DFT results

crystal, space group, system, functional, remark, ω_max(Γ) [1/cm]
Ti3TaIn2, P4/mmm, -, DFT (PBEsol), without LO-TO splitting, 249
NiAgIn4, P4/mmm, at p = 6 GPa, HSE06 hybrid DFT, without LO-TO splitting, 210
Si4GeSn3, Pmm2, at 1 GPa, DFT (PBEsol), without LO-TO splitting, 435
RuCuGa, P4/nmm, -, DFT (PBEsol), without LO-TO splitting, 255
In4GaP2Sb3, R3m, -, r2SCAN meta-GGA, without LO-TO splitting, 312
Mg3N2, R-3c, -, DFT (PBEsol), without LO-TO splitting, 550
AgCdBi, C2/m, -, MACE-MPA-0 (machine-learned potential), doubtful: it relaxed to a cell whose proportions differ from the given one's by over 8%; without LO-TO splitting, 114
RbNa4AuP2, R-3m, -, PET-MAD-S 1.6+D3(BJ) (machine-learned potential), without LO-TO splitting, 307
CsZnScF6, P312, -, r2SCAN meta-GGA, without LO-TO splitting, 490
Bi2OS2, P4/nmm, +2.25% shear strain between [001] and [100], PET-OMat-S+D3(BJ) (machine-learned potential), without LO-TO splitting, 470
ScAgTe2, P-421m, -, DFT-LDA, without LO-TO splitting, 206
GaAl2N3, P-3m1, +2.4% shear deformation between [0001] and [1-100], r2SCAN meta-GGA, without LO-TO splitting, 795
orthorhombic NiGe, Pnma, "+2% strain along [001], no Poisson relaxation", PET-OMAD-S (machine-learned potential), without LO-TO splitting, 268
LiRbHgTe, F-43m, -, SevenNet-0+D3(BJ) (machine-learned potential), without LO-TO splitting, 116
ordered In0.5Ga0.5I3, C2, -, rVV10, without LO-TO splitting, 161
RbLi2InBr5Cl, P1, at 4 GPa, DFT (PBEsol), without LO-TO splitting, 347
CdZn2S3, P3m1, +1.6% (11-20) biaxial strain, DFT (PBEsol), without LO-TO splitting, 328
CsRbHOCl, P1, -, GAM, without LO-TO splitting, 3866
Na2ZnSiS4, I-4, -, r2SCAN meta-GGA, without LO-TO splitting, 517
LuO2, P-1, on the lattice of LaO2, r2SCAN meta-GGA, "doubtful: a control may not isolate what it is meant to, or may not be quite as described; without LO-TO splitting", 1110
Ba3FeBi2O9, P-3m1, +2.25% shear deformation between [11-20] and [1-100], PET-OMat-S (machine-learned potential), without LO-TO splitting, 605
CaAuF5, P-1, -0.5% (001) biaxial strain, DFT (PBEsol), without LO-TO splitting, 597
Sc2InBN4, Pm, -, DFT (PBEsol), without LO-TO splitting, 1074
Nb3Co2In3, P-62m, -, PET-OMat-S (machine-learned potential), without LO-TO splitting, 206
RuCo2Ag, P3m1, -, MACE-MPA-0 (machine-learned potential), without LO-TO splitting, 217
SrGa2O4, P21, -, r2SCAN meta-GGA, without LO-TO splitting, 791
RbKAuSb, P21/m, -, r2SCAN meta-GGA, without LO-TO splitting, 177
HfTiSnO6, P312, at p = 3 GPa, r2SCAN meta-GGA, without LO-TO splitting, 744
SrCu2O2, I41/amd, +0.5% (001) biaxial strain, r2SCAN meta-GGA, without LO-TO splitting, 614
WRuAl2, I4/mmm, -, DFT (PBEsol), without LO-TO splitting, 366
ScNi5Al4, P4/mmm, -, MACE-MPA-0 (machine-learned potential), without LO-TO splitting, 340
Cu2GaBS4, I-4, [100] axis strained uniaxially by +1.5%, LC-ωPBE, without LO-TO splitting, 703